Compound  Space group  Theory  Result
Ag8Ga7BSe8S8(1 -2 1)  P1, No. 1  r2SCAN  surface energy per unit area 0.4 J/m2
CeRuRh  Imma  r2SCAN  ΔH_f -0.5 eV atom⁻¹